pristine Mo(110), C atom (bonded to 3 H, and to 2 Mo of the surface) of intact adsorbed AlHMe2, coverage 0.89 per nm² | r2SCAN on r2SCAN+rVV10 geometries (remark: partly dissociated, with a bond stretched by over 18%; at best metastable, as a reacted form is lower) | ground-state Bader charge of C -0.59 e | Bader charge of C with the core hole (hole charge included) -1.26 e | adsorbate Bader electron gain in the core-hole state (overstates charge transfer) 0.59
pristine Pd(111), C atom (bonded to H and 2 C, and to Pd of the surface; one of 5 alike) of intact adsorbed aniline, coverage 0.95 per nm² | r2SCAN on r2SCAN+rVV10 geometries | ground-state Bader charge of C -0.02 e | Bader charge of C with the core hole (hole charge included) -1.18 e | adsorbate Bader electron gain in the core-hole state (overstates charge transfer) 0.83 | spread of the C 1s initial-state shifts across like atoms (highest minus lowest) 0.10 eV
pristine Pt(111), C atom (bonded to O and Mo, and to Pt of the surface; one of 3 alike) of intact adsorbed Mo(CO)6, coverage 0.94 per nm² | r2SCAN on r2SCAN+rVV10 geometries (remark: at best metastable, as a reacted form is lower) | ground-state Bader charge of C 0.90 e | Bader charge of C with the core hole (hole charge included) 0.23 e | adsorbate Bader electron gain in the core-hole state (overstates charge transfer) 1.06
(111)-oriented bixbyite In$_{2}$O$_{3}$ with a bare surface, C atom (bonded to 3 H and C) of intact adsorbed EtSH, coverage 0.56 per nm² | r2SCAN on r2SCAN+rVV10 geometries (remark: at best metastable, as a reacted form is lower) | ground-state Bader charge of C 0.00 e | Bader charge of C with the core hole (hole charge included) -1.10 e | adsorbate Bader electron gain in the core-hole state (overstates charge transfer) 0.14
fluorinated monoclinic HfO$_{2}$($\bar{1}$11) with a surface F density of 18.3 × 10¹⁴ cm⁻², C atom (bonded to O and Co; C-O 1.14 Å, C-Co 1.80 Å; one of 5 alike) of intact adsorbed dicobalt hexacarbonyl tert-butylacetylene, coverage 0.76 per nm² | r2SCAN on r2SCAN+rVV10 geometries (remark: the surface is metastable, as it has a lower form; a bond of the surface opens; less sure, as electrons probably drifted into a level that the hole pulls down) | Bader charge of C with the core hole (hole charge included) 0.47 e | adsorbate Bader electron gain in the core-hole state (overstates charge transfer) 0.05
pristine Cu(111), C atom (in C2H5; bonded to 2 H and C, and to 2 Cu of the surface) of the adsorbed product of the step ZnEt* → Zn* + Et* (earlier: ZnEt2 dissociates at its bond to Et), coverage 1.14 per nm² | r2SCAN on r2SCAN+rVV10 geometries (remark: the product may have lower forms) | ground-state Bader charge of C -0.30 e | Bader charge of C with the core hole (hole charge included) -1.13 e | adsorbate Bader electron gain in the core-hole state (overstates charge transfer) 0.73
hydroxylated (001) surface of anatase TiO$_{2}$ with 4.7 terminal OH groups per nm², C atom (in C4H10AlO; bonded to 3 H and Al) of the adsorbed product of the step O-H* + AlMe2(OiPr) → O-AlMe(OiPr)* + CH4, coverage 0.78 per nm² | r2SCAN on r2SCAN+rVV10 geometries (remark: the real surface's full reconstruction is left out; the product may have lower forms) | ground-state Bader charge of C -0.67 e | Bader charge of C with the core hole (hole charge included) -1.36 e | adsorbate Bader electron gain in the core-hole state (overstates charge transfer) 0.11
pristine Ir(111), C atom (in C11H10Co2O5; bonded to H, C and 2 Co) of the adsorbed product of the step CCTBA → CO* + C11H10Co2O5* (CCTBA dissociates at its Co-C bond), coverage 0.98 per nm² | r2SCAN on r2SCAN+rVV10 geometries (remark: the product may have lower forms; a charge-transfer final state, so the main line may lie higher) | Bader charge of C with the core hole (hole charge included) -1.23 e | adsorbate Bader electron gain in the core-hole state (overstates charge transfer) 0.92
2×1-reconstructed Si(100) slab with both atoms of every dimer singly F-terminated, C atom (in CH2O2; bonded to H and 2 O, and to Si of the surface) of reacted HCOOH (inserted into a surface Si-Si bond), coverage 0.85 per nm² | r2SCAN on r2SCAN+rVV10 geometries (remark: other products may be lower) | ground-state Bader charge of C 0.46 e | Bader charge of C with the core hole (hole charge included) -0.25 e | adsorbate Bader electron gain in the core-hole state (overstates charge transfer) 0.37
pristine Si$_{0.5}$Ge$_{0.5}$(100) with buckled dimers in a p(2×2) arrangement, C atom (bonded to 3 H and C; one of 2 alike) of intact adsorbed acetylacetone (enol), coverage 0.82 per nm² | r2SCAN on r2SCAN+rVV10 geometries (remark: one random arrangement of the alloy) | ground-state Bader charge of C 0.03 e | Bader charge of C with the core hole (hole charge included) -1.13 e | adsorbate Bader electron gain in the core-hole state (overstates charge transfer) 0.26 | spread of the C 1s initial-state shifts across like atoms (highest minus lowest) 0.05 eV
distorted cubic TaN(100) without adsorbates, C atom (bonded to H, O and 2 C) of intact adsorbed AlMe2(OiPr), coverage 0.65 per nm² | r2SCAN on r2SCAN+rVV10 geometries (remark: the thin slab distorts; the surface is metastable, as it has a lower form) | ground-state Bader charge of C 0.56 e
4H-SiC [P63mc], Be on Si's site next to Ga on Si's site, 4H polytype, charge -1, on the Si site with 4 C at 1.89 to 1.90 Å | r2SCAN (remark: the ground state's spin is unsure) | Q_C (Bader, single atom at r = 3.3 Å from the defect centre) -2.46 e | Si Bader charge averaged over 2 atoms located 3.4 Å from the center of the defect 2.77 e | Q_C (Bader, single atom at r = 3.4 Å from the defect centre) -2.34 e | Si Bader charge averaged over 2 atoms located 4.0 Å from the center of the defect 2.76 e
hydroxylated monoclinic ZrO2(-111), with 4.5 bridging OH per nm², C atom (bonded to 2 H, C and Zn) of intact adsorbed ZnEt2, coverage 0.75 per nm² | r2SCAN on r2SCAN+rVV10 geometries (remark: a bond of the surface opens) | ground-state Bader charge of C -0.27 e | Bader charge of C with the core hole (hole charge included) -1.13 e | adsorbate Bader electron gain in the core-hole state (overstates charge transfer) 0.17
IrO$_{2}$ [P4$_{2}$/mnm, #136], interstitial C, another low site, C takes a site of O and pushes that atom out, C next to 1 O, host O displaced off the lattice sites, 0.46 Å from the nearest ideal O site | r2SCAN | C Bader charge 0.60 e | Bader atomic volume of carbon 7.1 Å3
amorphous InGaZnO$_{4}$ with a surface OH density of 6.9 nm⁻², C atom (in C6H16HfN2; bonded to 2 H, N and C; one of 2 alike) of the adsorbed product of the step O-H* + O-Hf(NEtMe)3* → (O)2Hf(NEtMe)2* + HNEtMe (earlier: Hf(NEtMe)4 binds at O-H and loses NEtMe as HNEtMe), coverage 0.86 per nm² | r2SCAN on r2SCAN+rVV10 geometries (remark: one small patch, and a learned potential made the glass; the surface is metastable, as it has a lower form; the product may have lower forms) | ground-state Bader charge of C 0.35 e | Bader charge of C with the core hole (hole charge included) -0.79 e | adsorbate Bader electron gain in the core-hole state (overstates charge transfer) 0.15 | spread of the C 1s initial-state shifts across like atoms (highest minus lowest) 0.11 eV
pristine Co(0001), C atom (bonded to 3 H and C; one of 3 alike) of intact adsorbed tBuCOOH, coverage 1.19 per nm² | r2SCAN on r2SCAN+rVV10 geometries | ground-state Bader charge of C 0.07 e | spread of the C 1s initial-state shifts across like atoms (highest minus lowest) 0.19 eV
Ta [P4$_{2}$/mnm, #136], vacancy-trapped carbon, the lowest of the inequivalent Ta sites, C next to 7 Ta, host Ta displaced off the lattice sites | r2SCAN | C Bader charge -1.80 e | Bader atomic volume of carbon 11.4 Å3
bare zinc-blende ZnS(110), C atom (bonded to H and 2 C) of intact adsorbed acetylacetone (enol), coverage 0.82 per nm² | r2SCAN on r2SCAN+rVV10 geometries | ground-state Bader charge of C -0.05 e
bare GaN (10$\bar{1}$0) substrate, C atom (in C6O5W; bonded to W, and to N of the surface) of reacted W(CO)6 (split into C6O5W (on Ga and N) and O (on Ga)), coverage 1.01 per nm² | r2SCAN on r2SCAN+rVV10 geometries (remark: other products may be lower) | ground-state Bader charge of C 0.66 e
bare TiN (100) substrate, C atom (bonded to 2 H, N and C; C-N 1.48 Å, C-C 1.52 Å; one of 3 alike) of intact adsorbed Hf(NEtMe)4, coverage 0.56 per nm² | r2SCAN on r2SCAN+rVV10 geometries | ground-state Bader charge of C 0.33 e | spread of the C 1s initial-state shifts across like atoms (highest minus lowest) 0.19 eV
beta-Ga$_{2}$O$_{3}$ [C2/m, #12], O-site S adjacent to O-site C, charge 0, on the O site with 3 Ga at 1.84 to 1.94 Å, atom: C with 1 S at 1.78 Å and 3 Ga at 1.93 to 1.98 Å, part of the defect | r2SCAN | ground-state Bader charge of C -1.11 e
(101) face of alpha-cristobalite SiO$_{2}$ carrying 4.9 hydroxyls per square nanometre as single silanols, C atom (in a molecule with no bond to the surface; bonded to 3 C and Ir) of intact adsorbed (1,5-cyclooctadiene)(ethylcyclopentadienyl)iridium, coverage 0.61 per nm² | r2SCAN on r2SCAN+rVV10 geometries | ground-state Bader charge of C -0.01 e | Bader charge of C with the core hole (hole charge included) -1.20 e | adsorbate Bader electron gain in the core-hole state (overstates charge transfer) 0.06
hydroxylated α-Al$_{2}$O$_{3}$(0001) surface with 15.3 bridging OH groups per nm², C atom (in a molecule with no bond to the surface; bonded to 2 H, N and C; one of 2 alike) of intact adsorbed SiMe3(NEt2), coverage 0.73 per nm² | r2SCAN on r2SCAN+rVV10 geometries | ground-state Bader charge of C 0.36 e | Bader charge of C with the core hole (hole charge included) -0.73 e | adsorbate Bader electron gain in the core-hole state (overstates charge transfer) 0.06 | spread of the C 1s initial-state shifts across like atoms (highest minus lowest) 0.32 eV
pristine (001) facet of C54-type TiSi$_{2}$, C atom (in C9H17N2Zr; bonded to H, 2 C and Zr; one of 5 alike) of reacted ZrCp(NMe2)3 (split into C9H17N2Zr (on Si and Ti) and C2H6N (on Ti)), coverage 0.64 per nm² | r2SCAN on r2SCAN+rVV10 geometries (remark: the thin slab distorts; the surface is metastable, as it has a lower form; other products may be lower) | ground-state Bader charge of C -0.20 e | spread of the C 1s initial-state shifts across like atoms (highest minus lowest) 0.10 eV